Calculated properties

NbW in Cmmm, neutral interstitial O (O_i), supercell of 32 atoms by DFT (PBE) => density of states within about 0.4 eV of the Fermi level 0.602 states/eV per atom
NbW3S8 in Pmm2, substitutional As impurity at the S site (AsS) (site 3 of 4), 1 of 16 replaced by DFT-LDA => density of states within about 0.4 eV of the Fermi level 0.295 states/eV per atom
MnTe in P63/mmc, I substituting for Te, 1 in 16 by DFT-LDA => density of states within about 0.4 eV of the Fermi level 1.158 states/eV per atom, spin polarisation near the Fermi level -32.94 %
SrFeO2 in P4/mmm, Bi substituting for Fe, 1 in 8 by DFT (PBEsol) => density of states within about 0.4 eV of the Fermi level 0.458 states/eV per atom, spin polarisation near the Fermi level -62.33 %, net spin moment of the cell 21.53 μB, largest spin moment on one atom 3.031 μB
pyrite-type NiAs2 in Pa-3, neutral Ni on the As site (NiAs), supercell of 24 atoms by DFT (r2SCAN) => density of states within about 0.4 eV of the Fermi level 0.352 states/eV per atom
Pd5CdAs in P4/mmm, substitutional Zn impurity at the Pd site (ZnPd) (12-fold site), x_Zn = 5% by DFT (PBEsol) => density of states within about 0.4 eV of the Fermi level 0.292 states/eV per atom
Pb3SiGe4 in P-43m by DFT (PBE) => density of states within about 0.4 eV of the Fermi level 0.180 states/eV per atom, highest zone-centre vibration of the computed cell 308.0 cm⁻¹, energy of mixing from SiGe and PbGe in the F-43m structure 47.68 meV/atom
HfTi2C3 in P-3m1, substitutional W impurity at the Ti site (WTi), x_W = 12.5% by DFT (r2SCAN) => density of states within about 0.4 eV of the Fermi level 0.197 states/eV per atom